DFT results

crystal	symmetry	system	theory	remark	result
Ta (tantalum)	Im-3m	random substitution of tantalum by tungsten, concentration of 6.0 per 100 host sites, no thermal vibrations, isotropic average	r²SCAN + Kubo-Greenwood on PBEsol geometries	-	residual (zero-temperature) resistivity 3.0 uOhm cm; residual resistivity per unit defect concentration 0.50 μΩ cm per % of sites
amorphous Ru36Al54C10	-	melt-quenched, atoms at rest	r²SCAN + Kubo-Greenwood on PBEsol geometries	this method missed its lab check on glasses; the true value may be far higher, owing to localization; some light atoms bonded to each other; not fully relaxed; a learned potential made the glass	ρ(T → 0) 405 uOhm cm